Task: estimate the r2SCAN meta-GGA result for rhombohedral Nb1 Ta2 W4 [R-3m, rhombohedral].
Answer: calculated density 16.97 g/cm³, ⟨dNN⟩ 2.749 Å, unit-cell edge length a 4.542 Å, c lattice constant 19.56 Å and average of the 8 shortest interatomic distances from the Nb site 2.787 Å

Q: What does r2SCAN meta-GGA give for cubic Sc1 Zn5 [F-43m, cubic]?
A: The calculated density is 6.579 g/cm³, the ⟨dNN⟩ is 2.688 Å, the unit-cell edge length a is 7.214 Å and the first-shell ⟨d⟩ at the Zn site is 2.740 Å.